Simulation summary

pair of bare Pt(111) and, as its reference, amorphous HfO₂ with 6.7 OH/nm², initial uptake of MoO2Cl2 after the inhibitor 3-hexyne (100 Pa; a full layer wherever it stays), partial pressure of the precursor: 10 Pa | transition-state theory on r2SCAN+rVV10 (no better than guessing on published processes) (remark: this method missed its lab check on sticking probabilities; first steps on ideal surfaces, not a film's selectivity; one patch of a glass that a learned potential made; the limits are for a further step that takes 1 s or no time; this approach missed its lab check on selectivity; uptake on Pt(111) is rough) | lower bound on the orders of magnitude by which uptake is faster on Pt(111) than on HfO₂ at 250 °C -26.8 | lower bound on the orders of magnitude by which uptake is faster on Pt(111) than on HfO₂ at 400 °C -24.7 | lower bound on the orders of magnitude by which uptake is faster on Pt(111) than on HfO₂ at 550 °C -23.2 | upper limit of log10 of the uptake rate on Pt(111) over that on HfO₂ at 250 °C -18.5 | upper limit of log10 of the uptake rate on Pt(111) over that on HfO₂ at 400 °C -15.4 | upper limit of log10 of the uptake rate on Pt(111) over that on HfO₂ at 550 °C -13.3